Calculated properties

| formula | system | functional | remark | result |
|---|---|---|---|---|
| thermally driven ALD of RuSi (pulse order: [RuCl₂(CO)₃]2, SiH₂I₂) on the CsCl-type RuSi(110) surface terminated by ruthenium and silicon | doses: 10 Pa for 2 s then 100 Pa for 10 s, with 5 s purges | a mean-field microkinetic model on r2SCAN+rVV10//rev-vdW-DF2 (worse than guessing on published processes) | this model missed its lab check; growth from the precursor alone may be false; the model has no sink for the precursor's carbon, so any that stays limits growth; some by-products' volatility is assumed; self-limited growth, off the film's composition | net Ru deposition per ALD cycle at 200 °C 12 atoms/nm²; net Si deposition per ALD cycle at 200 °C 18 atoms/nm² |
| thermal ALD of Ru on Ru(10-15) from RuO4, then H2 | doses: 10 Pa for 2 s then 100 Pa for 10 s, with 5 s purges | a mean-field microkinetic model on rev-vdW-DF2 (worse than guessing on published processes) | this model missed its lab check; every site acts as a step edge in the model; self-limited growth | net Ru deposition per ALD cycle at 100 °C 3.7 atoms/nm²; net Ru deposition per ALD cycle at 200 °C 4.4 atoms/nm²; net Ru deposition per ALD cycle at 300 °C 4.3 atoms/nm²; net Ru deposition per ALD cycle at 400 °C 4.2 atoms/nm² |